DFT results

At the WC level, Na$_2$Se (sodium selenide) [P6$_3$/mmc] shows a calculated minimum vertical band gap of 1.116 eV.